Simulation summary

CuPt-ordered In2AsSb, (11-20)-plane biaxial strain: +1.6%, cell clamped out of plane | PET-OMat-S (machine-learned potential) | energy relative to the unstrained cell: 5.204 meV/atom | mean in-plane stress, positive in tension: 1.478 GPa
PdCo in Cmmm, uniaxial strain ε = +2% along [001] | MACE-MPA-0 (machine-learned potential) | energy relative to the unstrained cell: 1.711 meV/atom | uniaxial stress, positive in tension: 2.087 GPa
NiPdPt2Ge4 in Pm, uniaxial strain ε = -1.5% along [001] | PET-OMat-S (machine-learned potential) | energy relative to the unstrained cell: 1.123 meV/atom | uniaxial stress, positive in tension: -1.481 GPa
rhombohedral double perovskite TaBiBa2O6, (0001)-plane biaxial strain: +2%, cell clamped out of plane | PBE | energy relative to the unstrained cell: 10.90 meV/atom | mean in-plane stress, positive in tension: 5.318 GPa